First-principles data

RuIrNi2Cu8 (space group I4/mmm); LDA; theoretical band-gap energy: 0.00 eV
Mg₃SnSe₂Te₂ (space group R3m), -1.2% biaxial strain in the (11-20) plane; HSE06; theoretical band-gap energy: 0.64 eV
YNaPb₂S₄ (space group P2/m); r²SCAN50; theoretical band-gap energy: 3.98 eV
C2H5Cl (space group P21/c), at 1 GPa; r²SCAN+D4; theoretical band-gap energy: 6.01 eV
MgHF (space group I4₁md); HSE06; theoretical band-gap energy: 6.45 eV
Sr₂Rh₂GeSi (space group P4mm), -3% biaxial strain in the (001) plane; HSE06; theoretical band-gap energy: 0.00 eV
La₃Cu₂Zn₄ (space group C2/m), +1.2% shear strain between [100] and [010]; r2SCAN; theoretical band-gap energy: 0.00 eV
Ti₄SnSe₆Te₄ (space group P3m1), on the lattice of Hf4SnSe6Te4; HSE06; theoretical band-gap energy: 0.00 eV
Hg₃ZnS₂Se₂ (space group P3m1); LDA; theoretical band-gap energy: 0.00 eV
Hf₂WSe₃Te₃ (space group P3m1); HSE06; theoretical band-gap energy: 0.00 eV
C12H11Cl3CoN6 (space group P-1), at 2 GPa; SCAN0; theoretical band-gap energy: 4.66 eV
LaAlTiO₅ (space group C2/c), +3% biaxial strain in the (001) plane; B3PW91; theoretical band-gap energy: 5.39 eV
Sr2ZrTaO6 (space group Fm-3m), -0.5% uniaxial strain along [110]; HSE06; theoretical band-gap energy: 0.00 eV
Rh3Co2 (space group Cmmm); AM05; theoretical band-gap energy: 0.00 eV
CoPd3 (space group Cmmm); PBEsol+DMFT; theoretical band-gap energy: 0.00 eV
MgBe3S3Se (space group Pmm2); HSE06; theoretical band-gap energy: 3.71 eV